* monoclinic Ta2Se3 (tantalum selenide) [P21/m, #11], uniaxially strained by +1.5% along [100], zero transverse strain: TPSS N(E) within ~0.2 eV of EF 0.428 states/eV per atom
* orthorhombic SnGe5C2 [Pmm2, #25]: PBEsol+SOC N(E) within ~0.2 eV of EF 0.052 states/eV per atom
* orthorhombic LaAuZn2Si (lanthanum gold zinc silicide) [Imm2, #44]: HSE06 N(E) within ~0.2 eV of EF 0.278 states/eV per atom
* tetragonal LaPtGaN (lanthanum platinum gallium nitride) [P4/nmm, #129], uniaxially strained by +2.4% along [100], zero transverse strain: WC N(E) within ~0.2 eV of EF 0.339 states/eV per atom
* MnS2 [P-3m1], +3.6% biaxial strain in the (0001) plane, other dimensions held: rev-vdW-DF2 N(E) within ~0.2 eV of EF 0.433 states/eV per atom, average Fermi velocity 2.050 10⁵ m/s, degree of spin polarisation around EF -66.61 %, maximum site-projected spin moment 2.894 μ_B, magnetocrystalline anisotropy energy (MAE, easy axis positive) -0.008 meV/atom, Ku -0.071 MJ/m³ [lab value: unstrained MnS2 (pyrite, Pa-3): ordered moment 5 μB (for Mn)]
* CoPd2PtNi4 [P4/mmm]: AM05+SOC N(E) within ~0.2 eV of EF 1.469 states/eV per atom, maximum site-projected spin moment 1.910 μ_B, maximum absolute local orbital moment 0.095 μ_B
* NbIr2 [C2/m]: PBEsol N(E) within ~0.2 eV of EF 0.919 states/eV per atom, G_VRH 124.4 GPa, aggregate Young's modulus Y (VRH) 327.9 GPa, Hill-averaged Poisson ratio 0.318, longitudinal sound speed in the polycrystalline material 5.160 km/s, S-wave velocity of the polycrystalline material 2.664 km/s
* Ca3Au2AgTl3 [P-62m]: PBEsol (remark: doubtful) N(E) within ~0.2 eV of EF 0.546 states/eV per atom
* monoclinic ScC2 (scandium carbide) [C2/m, #12]: LDA N(E) within ~0.2 eV of EF 0.108 states/eV per atom
* LaAsSb [P4/nmm]: HSE12s+SOC (remark: doubtful) N(E) within ~0.2 eV of EF 0.585 states/eV per atom
* cubic intermetallic Pd7Hg [Fm-3m, #225]: LDA (remark: doubtful) N(E) within ~0.2 eV of EF 1.663 states/eV per atom
* TaSiGe [P3112]: HSE06 N(E) within ~0.2 eV of EF 0.284 states/eV per atom
* orthorhombic intermetallic CeRuCo [Imma, #74]: LDA N(E) within ~0.2 eV of EF 1.511 states/eV per atom, degree of spin polarisation around EF -26.93 %, maximum site-projected spin moment 0.554 μ_B
* TaTi3Bi2P2 [P3m1]: WC N(E) within ~0.2 eV of EF 0.442 states/eV per atom
* rhombohedral VSiC2 [R3m, #160]: rSCAN N(E) within ~0.2 eV of EF 0.491 states/eV per atom, average Fermi velocity 2.647 10⁵ m/s
* tetragonal intermetallic Cd8Al [I4/mmm, #139]: r2SCAN N(E) within ~0.2 eV of EF 0.315 states/eV per atom